Calculated properties

Crystal & Case & Method & Remark & Relative weight of the specified vibration in the band [%] \\
\hline
Si(001)-2×1 surface without adsorbates & band of the bend of SiH bonded to C and two Si (mixed with the C-Si stretch of SiH3 bonded to C; skeletal bend at C bonded to four Si; the higher in wavenumber of 2 such; one mode per cell) at the reacting site after the step SiH4(g) → SiH3* + H* (at the two atoms of one dimer (bare Si and bare C)), A_cell = 2.4 nm² & r²SCAN+rVV10 & the structure has an imaginary mode, so may not be a minimum; the product may have lower forms & 39 \\
low-cristobalite SiO2(101) (single-silanol coverage: 4.9 nm⁻²) & band of the rock of CH2 bonded to C and N (mixed with the rock of CH3 bonded to C; the lower in wavenumber of 2 such; 2 modes per cell) at the reacting site after the step O-H* + Hf(NEtMe)4 → O-Hf(NEtMe)3* + HNEtMe, A_cell = 1.6 nm² & r²SCAN+rVV10 & the product may have lower forms & 46 \\